Simulation summary

1. LiMo6S8 [R-3]: r2SCAN first-neighbor distance r(Li–S) 2.41 Å, first-neighbor distance r(Mo–S) 2.42 Å